harmonic transition-state theory on RPBE//rev-vdW-DF2 run on the reaction Ru(acac)3* → Ru(CH3C(O)CHC(CH2)O)(acac)2* + H* on Ru(0001) precovered with 5.0 H per nm², 1.59 nm² cell, acac: acetylacetonate (remark: the search may have missed a lower arrangement of the layer; may be too fast, as any rise to the separated fragments isn't counted; the reactant is unbound in this method, so this means little) finished: log10 of the forward rate coefficient in s⁻¹ at 200 °C = 10.9, log10 of the forward rate coefficient in s⁻¹ at 300 °C = 11.1, log10 of the forward rate coefficient in s⁻¹ at 400 °C = 11.3